DFT results

| formula | theory | remark | result |
|---|---|---|---|
| oxygen on a monolayer of Rh on Ru(0001), after 1000 L of O2 at 250 K | the mean of r2SCAN and BEEF-vdW | a bulk oxide is more stable | chemisorption energy of the last oxygen atoms added -1.01 eV; mean adsorption energy of oxygen -1.65 eV |
| oxygen on Pd(111) | the mean of r2SCAN and BEEF-vdW | - | E_ad of O at 1/4 ML coverage -1.40 eV; adsorption energy E_ads of the O added between 1/4 and 1/2 ML -0.63 eV; O adsorption energy (θ = 1/2 → 1 ML) 0.65 eV; surface-normal vibrational wavenumber of O at 1/4 ML 450 cm^-1; ΔE_swap of the top two layers with O adsorbed 0.00 eV atom⁻¹ |
| H (q = +1) diffusing via the O-Si⁴⁺-O path in amorphous SiO2 (model A, site 100, Si-O-Si bond angles of 144° and 140°) | HSE06 (VASP, on relaxed structures) | - | formation energy ΔE_f w.r.t. the atom in c-Si and a host carrying the same net charge -5.00 eV |
| O/Ru(0001) after exposure to 1.5 L of O2 at 200 K | the mean of r2SCAN and BEEF-vdW | - | chemisorption energy of the last oxygen atoms added -2.26 eV; mean adsorption energy of oxygen -2.57 eV |
| S-for-Ge substitution at plane 4, site 5 (1 Ge + 3 Si coordination) in wide sample 3 of the a-Ti0.50(Si,Ge)0.50-on-Si0.5Ge0.5 contact | DFT-r2SCAN | - | volume expansion caused by the dopant -10.5 Å³; energy remaining after the dopant is removed 0.00064 eV; absolute residual ΔV after dopant removal 0.16 Å³ |
| P hopping along Si¹⁺-Si¹⁺-O at a Si(110)/SiO2 interface, model C (entry 42: Si-Si 2.33 Å, Si-O-Si 140°) | HSE06 (CP2K, on relaxed structures, arrangements: 3) | - | migration barrier 3.27 eV |
| W Σ11(332) GB + P_i (site 2) + N_i (site 3) | DFT-r2SCAN | - | excess volume 0.917 angstrom; grain boundary specific resistivity 2.035 fΩ m² |
| B-for-Si substitution in layer 2 of a-Ti0.50Si0.50/Si interface sample 14 (site 4, NN: 3 Ti + 3 Si) | r2SCAN (our DFT code, unrelaxed, k points: 4) | - | E_seg relative to the bulk -0.72 eV; ΔΦ_Bn 0.112 eV |
| selenium impurity occupying silicon site 1 in plane 4, surrounded by 4 Si, at an amorphous Ti0.50Si0.50 contact on silicon (wide sample 1) | DFT-r2SCAN | - | volume expansion caused by the dopant -1.19 Å³; energy remaining after the dopant is removed 0.025 eV; absolute residual ΔV after dopant removal 2.4 Å³ |
| Ga substituting for Si in plane 2 (site 3, 4 Si neighbors) at the a-Ni0.50Si0.50/Si interface, sample 4 | r2SCAN (our DFT code, unrelaxed, k points: 4) | - | E_seg relative to the bulk -0.18 eV; ΔΦ_Bn 0.187 eV |
| SiH(SiH3) insertion into H3Si-PH2 | MP2 (PySCF, basis: jun-cc-pV(Q+d)Z) | - | insertion barrier height -53.03 kJ mol⁻¹ |
| O2 on O-covered Zr(0001) (θ_O = 1/2 ML) | BEEF-vdW (VASP, free layers: 3, layers: 6, vacuum ang: 20) | - | O2 dissociation activation energy E_a 0.00 eV; dissociative adsorption energy of O2 -10.47 eV; φ of the starting surface before O2 is added 4.36 eV |
| a Σ5(210) grain boundary in Ir with Cl for its roomy atom | r2SCAN (our DFT code, on a learned potential's structure, mesh ang: 24) | - | E_seg per defect -2.30 eV |
| Ga-doped a-Ti0.50(Si,Ge)0.50/Si0.5Ge0.5 contact stack (wide sample 3, dopant occupying Ge site 15 in the film, next to 6 Ti, 1 Ge and 1 Si) | r2SCAN (VASP, relaxed, k points: 3) | - | E_seg relative to the bulk -0.17 eV; ΔΦ_Bn 0.002 eV; volume expansion caused by the dopant -1.10 Å³ |
| a-Ti0.50Si0.50/Si contact sample #17 with Si-site P in the film (site #7, neighbors 7 × Ti, 2 × Si) | DFT-r2SCAN | - | volume expansion caused by the dopant 1.04 Å³; energy remaining after the dopant is removed 6e-05 eV; absolute residual ΔV after dopant removal 0.21 Å³ |
| Σ9(114) boundary in copper with sulfur substituting for the host atom at the large-volume site | r2SCAN (VASP, on a learned potential's structure, cutoff ev: 450, mesh ang: 32) | - | E_seg per defect -0.19 eV; grain boundary excess energy 0.6 J m⁻² |
| Σ19(116) molybdenum grain boundary containing an interstitial sulfur impurity at site 1 | r2SCAN (CP2K, on a learned potential's structure, mesh ang: 28, transmission mesh ang: 130) | - | grain boundary specific resistivity 1.109 fΩ m² |
| Ge hopping along Si⁰-Si³⁺-O at a Si(110)/SiO2 interface, model B (entry 20: Si-Si 2.37 Å, Si-O-Si 132°) at +4.0% strain | DFT-HSE06 | - | migration barrier 1.61 eV |
| B diffusion along the Si³⁺-Si³⁺-O path at the Si(001)/SiO2 interface (model B, entry 2, Si-Si bond length 2.26 Å, Si-O-Si bond angle 125°) | r2SCAN (CP2K, relaxed, arrangements: 3) | - | E_form vs. the atom in crystalline Si 4.29 eV |
| a Σ5(310) grain boundary in Cu, second form | LDA (SIESTA, on a learned potential's structure, basis: double-ζ polarised, mesh ang: 28, reach ang: 10, transmission mesh ang: 130) | - | grain boundary specific resistivity 0.203 fΩ m² |
| sample 4 of the a-Ti0.50(Si,Ge)0.50/Si0.5Ge0.5 contact stack with B in place of Si in the amorphous layer (site 4, coordination shell of 3 Ti, 2 Ge and 2 Si) | r2SCAN (our DFT code, on VASP's structure) | - | E_seg relative to the bulk -0.54 eV; ΔΦ_Bn -0.07 eV |
| O/Pd/Pd/Pt(111) | r2SCAN (VASP, free layers: 2, k points: 12, layers: 4) | - | E_ad of O at 1/4 ML coverage -1.50 eV |
| Σ9(221) grain boundary in Co with P at interstitial site 1 and F at the tight substitutional site in a 2-fold supercell | DFT-r2SCAN | - | excess volume 0.887 angstrom; grain boundary specific resistivity 1.036 fΩ m² |
| In for Ge in plane 3 (site 3, with 2 Ge and 2 Si as neighbours) at a contact of amorphous Ti0.50(Si,Ge)0.50 on Si0.5Ge0.5, sample 10 | r2SCAN (VASP, unrelaxed, k points: 4, spin orbit: False) | - | E_seg relative to the bulk -0.39 eV; ΔΦ_Bn 0.357 eV |
| C substituting for Ge in the amorphous layer at the Ti0.50(Si,Ge)0.50/Si0.5Ge0.5 interface (site 3, coordinated by 5 Ti, 1 Ge and 1 Si, sample 13) | HSE06 (VASP, unrelaxed) | - | E_seg relative to the bulk -0.04 eV; ΔΦ_Bn -0.036 eV |
| Si migration along the O–Sn–O path (Sn replacing Si⁴⁺) at the Si(110)/SiO2 interface (model D, around site 18, Si–O–Si angles of 130° and 127°) | r2SCAN (CP2K, relaxed, arrangements: 3) | - | site energy difference (final site minus initial site) 0.320 eV |
| a-Ti0.50Si0.50/Si contact sample #4 with Si-site As in the film (site #1, neighbors 1 × Ti, 3 × Si) | HSE06 (VASP, unrelaxed, k points: 2) | - | E_seg relative to the bulk -0.79 eV; ΔΦ_Bn -0.150 eV |
| O adsorbed on monolayer Co on Cu(111) under +7.5% strain | the mean of r2SCAN and BEEF-vdW | - | E_ad of O at 1/4 ML coverage -3.56 eV; surface-normal vibrational wavenumber of O at 1/4 ML 378 cm^-1; ΔE_swap of the top two layers with O adsorbed 0.57 eV atom⁻¹ |
| a Σ19(331) grain boundary in Cu with O in hole 1 and S for its tight atom | DFT-r2SCAN | - | E_seg per defect -0.65 eV; excess volume 1.76 angstrom |
| K hopping along Si³⁺-O-Si⁴⁺ at a Si(111)/SiO2 interface, model A (across 8: Si-O-Si 133°) at -2.4% strain | r2SCAN (CP2K, relaxed, cutoff ry: 1400, force limit: 0.02) | - | migration barrier 0.0900 eV |
| oxygen on Ni(111), after 3 L of O2 at 350 K | kinetic Monte Carlo on BEEF-vdW (VASP) | - | oxygen coverage 0.17 ML |
| P-doped a-Ni0.50(Si,Ge)0.50/Si0.5Ge0.5 interface (sample 4, dopant on Si site 4 in layer 2, coordination 1 Ni + 2 Ge + 2 Si) | HSE06+SOC | - | E_seg relative to the bulk -1.23 eV; ΔΦ_Bn -0.171 eV |